formula & case & functional & remark & orientationally averaged static dielectric constant & static out-of-plane permittivity & a-axis static dielectric constant & static dielectric constant along b & c-axis static κ \\
\hline
RP-type layered perovskite Sr5Ti4O13 & (001) film clamped to the lattice of SrVO3, space group Ccce, the ideal Ruddlesden-Popper cell's axes a ≤ b, single domain at 0 K and fixed strain & DFT (LDA) & the same calculation in r2SCAN+rVV10 missed its lab check & 75.5 & 60.2 & 83.2 & 83.2 & 60.2 \\